compound, space group, case, functional, remark, electron effective mass [electron masses]
Y6ScInN8, P2/m, -0.8% uniaxial strain along [100], r²SCAN, -, 0.28
Ba3SrNb2O9, P-3m1, -, PBEsol, doubtful: the result may have an error that comes from the set-up or the analysis, 0.76
thiourea (CH4N2S), Pnma, [001] axis strained uniaxially by +1.2%, r²SCAN, -, 1.39
PbHg2ZnTe4, I-4, -, HSE06, doubtful, 0.35